Computed values

Na3Ba4CuTe4F4 (P-42m), (110) surface by r²SCAN+rVV10 -> surface energy 0.75 J/m^2
Fe-Rh-Pd compound Fe2Rh3Pd (#123), (101) surface plane by r²SCAN -> surface energy 2.38 J/m^2
iridium platinum silicide (IrPt3Si2) (#122), (105) surface plane by r²SCAN -> surface energy 2.24 J/m^2
palladium hafnium oxide (PdHf11O24) (#1), (001) surface plane by r²SCAN -> surface energy 1.27 J/m^2
lithium magnesium silicide (Li4MgSi2) (#166), (10-17) surface plane by r²SCAN+rVV10 -> surface energy 0.51 J/m^2
Sc2CO (#166), (10-17) surface plane by r²SCAN -> surface energy 1.58 J/m^2
Zr15WO9N16 (#146), (10-11) surface plane by r²SCAN (remark: may be polar) -> surface energy 1.78 J/m^2
Li2Ta5Os3Ir3Al2Sn3 (#5), (31-2) surface plane by r²SCAN (remark: may be polar) -> surface energy 2.17 J/m^2
titanium beryllium phosphide (TiBeP) (#194), (10-14) surface plane by r²SCAN -> surface energy 0.80 J/m^2
Fe-Co-Ir compound Fe4Co3Ir (#229), (321) surface plane by r²SCAN -> surface energy 2.70 J/m^2
YAsS (#62), (100) surface plane by r²SCAN -> surface energy 0.56 J/m^2
Ca3Nb4O12Cl2 (C2/c), (100) surface by r²SCAN -> surface energy 0.11 J/m^2
CuZnTeI (#160), (0001) surface plane by r²SCAN+rVV10 -> surface energy 0.41 J/m^2
calcium aluminum vanadium oxide (Ca5Al6V4O24) (#98), (001) surface plane by r²SCAN (remark: may be polar) -> surface energy 1.27 J/m^2
Zr6SiBr12 (R-3), (01-12) surface by r²SCAN+rVV10 -> surface energy 0.26 J/m^2
strontium calcium nitride (SrCa2N2) (#73), (110) surface plane by r²SCAN+U (remark: may be polar) -> surface energy 0.91 J/m^2
manganese iridium boride (MnIrB) (#63), (101) surface plane by r²SCAN -> surface energy 2.02 J/m^2
PbLa3Sb4Se4S8 (#1), (20-1) surface plane by r²SCAN+rVV10 -> surface energy 0.53 J/m^2
BiMnSbS4 (#36), (001) surface plane by r²SCAN+rVV10 -> surface energy 0.26 J/m^2
rubidium niobium selenide (RbNbSe2) (#194), (0001) surface plane by r²SCAN+rVV10 -> surface energy 0.54 J/m^2
hafnium niobium oxide (HfNb2O6) (#136), (100) surface plane by r²SCAN -> surface energy 0.91 J/m^2
Heusler Co2MnSi (#225), (110) surface plane by r²SCAN -> surface energy 2.41 J/m^2
Li8Hf7N12 (C2/m), (001) surface by LDA -> surface energy 0.58 J/m^2
Zn2Br2ClF (Cmc21), (100) surface by r²SCAN (remark: perhaps lowered by a distortion) -> surface energy 0.08 J/m^2
barium tin oxide (Ba3SnO) (#194), (11-21) surface plane by r²SCAN+rVV10 -> surface energy 0.69 J/m^2
tantalum zinc carbide (Ta13ZnC14) (#148), (3-1-24) surface plane by r²SCAN -> surface energy 1.67 J/m^2
calcium hafnium tungsten nitride (CaHfW2N6) (#15), (010) surface plane by r²SCAN -> surface energy 1.32 J/m^2
La3Cu3Sb4 (I-43d), (100) surface by r²SCAN (remark: may be polar) -> surface energy 1.05 J/m^2
strontium palladium arsenide (SrPd2As2) (#123), (103) surface plane by r²SCAN -> surface energy 0.68 J/m^2
iron cobalt boride (Fe3Co2B3) (#121), (001) surface plane by r²SCAN -> surface energy 2.39 J/m^2
Ba-Rh-Pd compound Ba4RhPd3 (#164), (0001) surface plane by r²SCAN -> surface energy 0.65 J/m^2
Li4SrSi2S2 (#164), (0001) surface plane by r²SCAN -> surface energy 0.36 J/m^2